[transition-state theory on r2SCAN+rVV10] one Pt adatom on the Cu(100) surface biaxially compressed by 1.5% (remark: not checked against measurements; the prefactor is assumed, and may be tenfold off): Γ_ex per path for adatom exchange with a surface atom at 25 °C = 9e-05 s⁻¹, Γ_ex per path for adatom exchange with a surface atom at 100 °C = 0.18 s⁻¹, Γ_ex per path for adatom exchange with a surface atom at 250 °C = 1100 s⁻¹, Γ_ex per path for adatom exchange with a surface atom at 400 °C = 130000 s⁻¹
[transition-state theory on RPBE] single adatom of W on Al(111) with one quarter of its top-layer sites taken by Mg (remark: not checked against measurements; the adatom is metastable, as it's lower once it enters or rearranges the surface; functionals disagree on its spin; the added element's arrangement is assumed; the prefactor is assumed, and may be tenfold off; only a scale, as the barrier is under 3 kT): Γ_ex per path for adatom exchange with a surface atom at 400 °C = 1.2e+12 s⁻¹
[transition-state theory on r2SCAN+rVV10] single platinum atom on the (100) face of niobium (remark: this method missed its lab check on barriers; the prefactor is assumed, and may be tenfold off): Γ_ex per path for adatom exchange with a surface atom at 25 °C = 9.5e-11 s⁻¹, Γ_ex per path for adatom exchange with a surface atom at 100 °C = 2.9e-06 s⁻¹, Γ_ex per path for adatom exchange with a surface atom at 250 °C = 0.38 s⁻¹, Γ_ex per path for adatom exchange with a surface atom at 400 °C = 260 s⁻¹
[transition-state theory on RPBE] individual tungsten adatom on a two-monolayer pseudomorphic copper film on Rh(111) (remark: not checked against measurements; the adatom is metastable, as it's lower once it enters or rearranges the surface; it's partly embedded in the top layer; functionals disagree on its spin; the added element's arrangement is assumed; the prefactor is assumed, and may be tenfold off): Γ_ex per path for adatom exchange with a surface atom at 25 °C = 3.2e+08 s⁻¹, Γ_ex per path for adatom exchange with a surface atom at 100 °C = 2.9e+09 s⁻¹, Γ_ex per path for adatom exchange with a surface atom at 250 °C = 3.9e+10 s⁻¹, Γ_ex per path for adatom exchange with a surface atom at 400 °C = 1.8e+11 s⁻¹
[transition-state theory on PBEsol] a single Cu adatom on Ta(110) with Mn in a quarter of its top layer (remark: not checked against measurements; the clean slab's structure differs between functionals; the added element's arrangement is assumed; the prefactor is assumed, and may be tenfold off): Γ_ex per path for adatom exchange with a surface atom at 25 °C = 0.00050 s⁻¹, Γ_ex per path for adatom exchange with a surface atom at 100 °C = 0.70 s⁻¹, Γ_ex per path for adatom exchange with a surface atom at 250 °C = 2700 s⁻¹, Γ_ex per path for adatom exchange with a surface atom at 400 °C = 260000 s⁻¹